compound  space group  theory  reflectance (450 nm) [%]  reflectance (550 nm) [%]  reflectance (633 nm) [%]  reflectance (650 nm) [%]
Sr4Mg3In  P4/mmm  r2SCAN  58  64  56  55